Calculated properties

The C_O–Y_Hf center in monoclinic HfO2 (P2_1/c, monoclinic) (charge +2, spin 1/2, on the O site with 3 Hf at a mean 2.08 Å, about C1 symmetry, nucleus: Hf with 6 O at 2.06 to 2.22 Å and 1 C at 2.30 Å, 2.3 Å from the atom with the most spin) was studied in PBEsol on HSE06 geometries (remark: the isotropic part lacks core polarization), where its isotropic hyperfine coupling constant of ¹⁷⁷Hf equals 32.5 MHz and its axial part (A∥ − A_iso)/2 of the ¹⁷⁷Hf hyperfine tensor equals 11.1 MHz.

Al on Hf's site next to Y on Zr's site in HfZrO4 (Pc) (polar orthorhombic phase, Hf and Zr in alternate (001) planes, charge -1, spin 1/2, about C1 symmetry, nucleus: Hf with 7 O at 2.03 to 2.28 Å, 4.63 Å from the atom with the most spin) was studied in r2SCAN on HSE06 geometries (remark: this charge is never the stable one; the isotropic part lacks core polarization), where its isotropic hyperfine coupling constant of ¹⁷⁷Hf equals 3.45 MHz and its axial part (A∥ − A_iso)/2 of the ¹⁷⁷Hf hyperfine tensor equals 0.82 MHz.